First-principles data

According to HSE, AgAl4 (#87) has a density of states within about 0.2 eV of the Fermi level of 0.290 states/eV per atom.
At the HISS+SOC level, Ba2SrIn2 (#164) shows a density of states within about 0.2 eV of the Fermi level of 0.461 states/eV per atom.
At the r²SCAN level, Cu3GaS4 (#121) shows a density of states within about 0.2 eV of the Fermi level of 0.658 states/eV per atom.
According to r²SCAN, NbPd (#51) has a lowest optical phonon at the zone centre (negative if imaginary) of 63.68 cm⁻¹.